Calculated properties

formula & system & functional & VBM depth below vacuum [eV] \\
\hline
WTe$_{2}$ & Mo dopant on a W site in a sheet, substitution level 1/12 & PBEsol & 4.8 \\